Computed values

compound & space group & system & method & remark & result \\
\hline
Al$_2$O$_3$/In$_{0.5}$Ga$_{0.5}$As(110) with As_Ga near the interface & - & 0.9 Å into the In$_{0.5}$Ga$_{0.5}$As from interface 2, the lower (110) face of In$_{0.5}$Ga$_{0.5}$As against Al$_2$O$_3$, site bonded to 3 As + 1 O & TASK & one site in one model; includes a wider rearrangement of the stack; not converged with the cell's size; the same calculation in HSE06 missed its lab check & transition level above valence band of In0.5Ga0.5As (0/-1) 0.65 eV \\
amorphous Ga-Zn mixed oxide with a molar Ga-to-Zn ratio of 1:2 & - & O atom (bonded to 4 Zn; 3.07 Å from the defect) at interstitial H (charge +1; as a hydroxyl; nearest metals Ga at 2.4 Å, Zn at 2.5 Å, Zn at 2.5 Å, Zn at 2.7 Å and Zn at 2.7 Å) & LAK on r²SCAN geometries & such values missed their lab check; a learned potential made the glass; includes a lasting rearrangement of the glass & quadrupole coupling C_Q of ¹⁷O 2.13 MHz \\
β-Ga2O3 & C2/m & Nb on Ga's site, charge +1, spin 1/2, on the Ga site with 6 O at a mean 2.00 Å, about Cs symmetry, nucleus: Nb with 6 O at 1.97 to 2.14 Å, part of the defect and with the most spin & DFT-HSE06 & transition-metal guests' couplings missed their lab check; much of the isotropic part may be the PAW potential's error; the PAW potential put a test molecule's isotropic part far off; the orbital term is left out, and may be large & principal ⁹³Nb hyperfine value (smallest in size) -21.0 MHz; principal ⁹³Nb hyperfine value (middle in size) -70.2 MHz; principal ⁹³Nb hyperfine value (largest in size) -361 MHz; core-polarization part of the isotropic ⁹³Nb hyperfine coupling -48.9 MHz \\
C-type dysprosium oxide & - & Ag in an interstitial position & DFT-HSE06 & - & distance from the Ag atom to its nearest neighbour, O (charge +3) 2.21 Å; distance from the Ag atom to its nearest neighbour, O (charge +2) 2.21 Å; distance from the Ag atom to its nearest neighbour, O (charge +1) 2.36 Å \\
cobalt monosilicide (CoSi) & P2$_1$3 & unsupported (111) film with a thickness of 1.77 nm, made, 28 atomic layers thick, inequivalent surfaces, Co termination on top, cleaved 0.71 Å above the next Si plane & DFT-r2SCAN & magnetic here, unlike the bulk, perhaps spuriously; functionals differ widely on its moments & density of states at the Fermi level 0.159 states/(eV atom) \\
Ir & Fm-3m & Ti-H pair (Ti on Ir's site and interstitial H), 108-site supercell, 1.85 Å apart, sharing 3 host neighbours, H beside 3 Ir & RPBE on rescaled r²SCAN geometries & not checked against measurements & binding energy (positive if they attract) 0.010 eV \\
reaction MoH2Cp2* → MoH2(Cp)* + (Cp)* on Mo(110) precovered with 1.7 (Cp) per nm² & - & periodic surface cell of 1.75 square nanometres & r²SCAN+rVV10//rev-vdW-DF2 & the same calculation in rev-vdW-DF2 missed its lab check on clean surfaces' barriers; the clean surface was searched harder than the layer & energy of the transition state less that on the clean surface, both relative to the gas 0.44 eV \\
intermediate 1 in the scission of the Ge-Si bond of SiGe (cluster model GeH$_2$(OH)-SiH$_3$) by the NH$_2$O⁻ anion in an aqueous medium & - & 3 further explicit waters, etchant at 1 mol/L, associative path; at this point: adduct & B3LYP-D4/C-PCM & - & Ge-Si distance (bond to the leaving group) 2.392 Å \\
a-InGaZnO (In:Ga:Zn = 3:1:1) & - & O atom (bonded to 2 In and 1 Zn; 2.71 Å from the defect) at an O vacancy holding one H (charge -1; as H on metal; the missing O was bonded to 2 In and 2 Zn; nearest metals Zn at 1.9 Å, In at 2.2 Å, In at 2.3 Å, Zn at 2.3 Å and Zn at 3.0 Å) & HSE06 on r²SCAN geometries & such values missed their lab check; a learned potential made the glass; it may ionize in a larger cell; metals trap two of the electrons, and in HSE06 such forms are almost never as stable as charge +1 & quadrupole coupling C_Q of ¹⁷O -2.94 MHz \\
Ge(111), with one H on each top Ge atom & - & etch step (*Ge)SiH3 + H(g) → *Ge• + SiH4(g) (H• breaking the last Si-Ge back bond, from the Si side), 1.25 nm² cell & rev-vdW-DF2//r²SCAN+rVV10 & not checked against measurements & reaction energy (from the separated reactants to the separated products) -1.34 eV; reaction energy (from the separated reactants to the adsorbed products, before desorption) -1.52 eV; desorption energy of the gaseous product 0.18 eV \\
H-elimination step cyclo[CCHCHCHCHCH]* → cyclo[CCCHCHCHCH]* + H* on an Rh(100) slab & - & - & RPBE//rev-vdW-DF2 & not checked against measurements & reaction energy (each species adsorbed separately) -0.18 eV \\
alpha-cristobalite SiO$_2$ (101) surface carrying 4.9 × 10¹⁴ single silanols/cm² & - & band of the rock of CH3 bonded to N (the highest in wavenumber of 3 such; 3 modes per cell) at the reacting site after the step Hf-O-H* + Hf(NMe2)4 → Hf-O-Hf(NMe2)3* + HNMe2 (earlier: HfCl4 binds at O-H and loses Cl as HCl, then H2O replaces the grafted group's Cl with OH, releasing HCl (three times)), slab model with a cell area of 1.6 nm² & r²SCAN+rVV10 & such values missed their lab check in r2SCAN+rVV10; the product may have lower forms & harmonic wavenumber of the band's lowest mode 1253 cm-1; harmonic wavenumber of the band's highest mode 1281 cm-1 \\
hexagonal lanthanum oxide & P$\bar{3}$m1 & Ge substituting for La paired with Si substituting for La, charge -1, spin 1/2, about C1 symmetry, nucleus: La with 7 O at 2.39 to 2.88 Å, 3.48 Å from the atom with the most spin & r²SCAN on HSE06 geometries & this charge is never the stable one & net spin on the atom (in its Voronoi cell) 0.081 electrons \\
rhodium aluminide (RhAl) & Pm$\bar{3}$m & Li substituting for Rh, rich limits from the elemental reference phases or the onset of spontaneous vacancy formation, neglecting secondary compound phases & PBEsol on r²SCAN geometries & not checked against measurements & solution energy (Rh-rich, Li from bulk Li) 1.63 eV; solution energy (Al-rich, Li from bulk Li) -0.30 eV \\
two-dimensional WSe$_2$ monolayer & - & one impact of a neutral 25 eV Kr atom, perpendicular impact, aimed 0.51 Å laterally from a surface Se at the very top and 1.48 Å from a W atom 1.7 Å beneath the top, 0 K slab & r²SCAN molecular dynamics & one trajectory, not a mean & kinetic energy of the atoms that stay (at the run's end, after 509 fs) 5.68 eV; gain in potential energy (at the run's end, after 509 fs) 13.68 eV; energy carried off by the damping that stands for the surrounding solid (at the run's end, after 509 fs) 2.92 eV \\
zircon (ZrSiO$_4$) & - & vacant Si site, charge 0, spin 1, about C1 symmetry, nucleus: Zr with 8 O at 1.97 to 2.37 Å, 4.27 Å from the atom with the most spin & r²SCAN on HSE06 geometries & a lower, rearranged state exists; the state is in doubt; the isotropic part is numerically unsure by about 3 MHz; the isotropic part lacks core polarization; in a test radical the isotropic part was over 25% off the all-electron value & isotropic ⁹¹Zr hyperfine coupling a -4.42 MHz \\
amorphous InGaZnO4 with 6.9 OH per nm² & - & O atom (in C4H11O3Si; bonded to H and Si; accepting an H bond from O, donating an H bond to O) of the adsorbed product of the step O-Si(OEt)3* + H2O → O-Si(OH)(OEt)2* + EtOH (earlier: Si(OEt)4 binds at O-H and loses OEt as EtOH), coverage 0.86 per nm² & HSE06 ΔSCF on r²SCAN+rVV10 geometries & its lab check passed, but had no case like this; one small patch, and a learned potential made the glass; the surface is metastable, as it has a lower form; the product may have lower forms & core-level O 1s binding energy (from the vacuum level of the adsorbate-free surface, calibrated to one measured line) 536.33 eV; core-level O 1s binding-energy shift (relative to the substrate's own line) 1.80 eV \\
cubic Sc2O3 & Ia-3 & N on O's site next to Zr on Sc's site, charge -2, C1 symmetry, local vibrational mode: the only one & PBEsol at r²SCAN's lattice & its lab check passed, but had no case like this; may lie within the host's longitudinal optical band & harmonic wavenumber 695 cm-1 \\
a free-standing (100) film of 6 cation layers cut from polar orthorhombic (Pca21) Hf0.5Zr0.5O2 & - & polar axis c, Hf and Zr in alternate planes, with 2 H2O taken up on each face per 26 Å² cell & r²SCAN on r²SCAN+rVV10 geometries & the same calculation in r2SCAN+rVV10 missed its lab check & surface energy (mean of both faces, relative to the crystal and free H2O at 0 K) -0.12 J/m² \\
GaAs(110), with one OH on each top Ga and one H on each top As & - & F atom (in F5W; bonded to W; F-W 1.87 Å) of the adsorbed product of the step O-H* + WF6 → O-WF5* + HF, coverage 0.74 per nm² & r²SCAN ΔSCF on r²SCAN+rVV10 geometries & its lab check passed, but had no case like this; the surface is metastable, as it has a lower form; the product may have lower forms; less sure, as electrons probably drifted into a level that the hole pulls down & core-level F 1s binding energy (from the vacuum level of the adsorbate-free surface, calibrated to one measured line) 689.71 eV \\
o-hafnium oxide & Pca2$_1$ & Sr substituting for Hf, charge -1, spin 1/2, about C1 symmetry, nucleus: Hf with 7 O at 2.02 to 2.27 Å, 4.0 Å from the atom with the most spin & PBEsol on HSE06 geometries & this charge is never the stable one; the electron may be partly the host's own; the isotropic part lacks core polarization & isotropic ¹⁷⁷Hf hyperfine coupling a 11.2 MHz; axial ¹⁷⁷Hf hyperfine coupling b (A∥ = a + 2b) 5.45 MHz \\
(CH3C5H4)Pt(CH3)3 adsorbed on a bare Ru(0001) slab & - & molecular adsorbate, areal density 0.99 nm⁻² & vdW-DF2 & the same calculation in r2SCAN+rVV10 missed its lab check; partly dissociated, with a bond stretched by over 18%; at best metastable, as a reacted form is lower in r2SCAN+rVV10 & adsorption energy (negative if bound) -0.90 eV \\
gas-phase reaction W(CO)5(CNMe) → W(CO)4(CNMe) + CO & - & CNMe: methyl isocyanide & a collision-limit estimate on r²SCAN-D4//PBE0-D3(BJ) & not checked against measurements & log10 of an upper bound on the high-pressure rate constant in s⁻¹ (200 °C) -3.2; log10 of an upper bound on the high-pressure rate constant in s⁻¹ (300 °C) 0.6; log10 of an upper bound on the high-pressure rate constant in s⁻¹ (400 °C) 3.3 \\
F impurity at the bcc W Σ9 (114)[1$\bar{1}$0] symmetric tilt GB & - & interstitial solute, 1.17×10¹⁴ atoms/cm² & r²SCAN + Landauer transport & this method missed its lab check on pure metals' clean boundaries; may not be converged & specific resistance added to the clean boundary's 0.12 fΩ m²; specific resistance 1.44 fΩ m²; mean electron reflection probability 55.7 %; Landauer conductance per area 0.3855 ×10¹⁵ S/m² \\